| Compound | Symmetry | Case | Theory | Mean atomic volume [Å^3/atom] |
|---|---|---|---|---|
| Ba₂TaZrO₆ | P4/mmm | at 2.5 gigapascals | PBE+rVV10L | 14.2 |
| SnGeSi₄ | Cm | - | MACE-MPA-0 (machine-learned potential) | 24.7 |